With r2SCAN, we obtain for Hf2Co3Ru (R-3m) an elastic anisotropy (universal index) of 0.93.
Calculations on the Bi2O2Se(101) [I4/mmm]/ZnS(10-10) [P63mc] [4H polytype] heterojunction with r2SCAN+rVV10 with HSE06 band edges (remark: this method missed its lab check) yield a CBO (film relative to the substrate) of -2.27 eV.
With r2SCAN, we obtain for Mg3MnPd4 (P4/mmm) a modulus of rigidity (G) of 49.5 GPa, a Young's modulus (Y) of 129 GPa and an elastic anisotropy (universal index) of 1.1.
With r2SCAN+SOC, we obtain for Zr3Co2RhGa3 (P-62m) a magnetocrystalline anisotropy K of 0.19 MJ/m³ and a magneto-crystalline anisotropy energy E_MCA of 0.086 meV per magnetic atom.
With r2SCAN, we obtain for GaSnIrS2 (Cm) a principal EFG component V_zz at the Ir site of 7.20 ×10²¹ V/m², an Ir-site field-gradient asymmetry parameter of 0.30, an Ir quadrupolar coupling magnitude of 142 MHz and a highest-frequency Ir NQR line of 72.1 MHz.
With r2SCAN with HSE06 band edges, we obtain for Nb replacing Mo (Nb_{Mo}) in Ag6Mo10O33 (P-1) (2i site at (0.18, -0.0, 0.68), in equilibrium with the host's decomposition products) (remark: further charges may be stable) an energy of formation for net charge -1 with the electron chemical potential at the VBM of 2.49 eV.
With r2SCAN, we obtain for the Mössbauer hyperfine parameters of 193Ir in Zr2NiIr (Amm2) a ΔE_Q(Ir) of 3.71 mm/s, a principal EFG component V_zz at the Ir site of 23.7 ×10²¹ V/m² and an Ir-site field-gradient asymmetry parameter of 0.29.
With HSE06+SOC, we obtain for electrons in CuCoPtS4 (Imma) a Seebeck coefficient (1e+18 cm⁻³ doping, 900 K) of -676 μV K⁻¹, a Seebeck coefficient (1e+19 cm⁻³ doping, 900 K) of -495 μV K⁻¹, a Seebeck coefficient (1e+20 cm⁻³ doping, 900 K) of -302 μV K⁻¹ and a Seebeck coefficient (1e+21 cm⁻³ doping, 900 K) of -136 μV K⁻¹.
With r2SCAN, we obtain for a neutral Ga vacancy in chalcopyrite CuGaS2 (I-42d) (Ga-rich) (remark: ends as Cu on Ga's site beside a vacancy of Cu) a change in total magnetic moment of 0.8 μ_B.
Calculations on CaAuSi (C2/m) with r2SCAN yield a principal EFG component V_zz at the Au site of 23.2 ×10²¹ V/m² and an Au-site field-gradient asymmetry parameter of 0.21.
With r2SCAN, we obtain for the 197Au Mössbauer spectrum of LaPtAu (C2/m) a ΔE_Q(Au) of 1.15 mm/s, a principal EFG component V_zz at the Au site of 10.4 ×10²¹ V/m² and an Au-site field-gradient asymmetry parameter of 0.46.
With HSE06, we obtain for UHf2Se6 (C2/m) a calculated E_g^dir of 1.39 eV.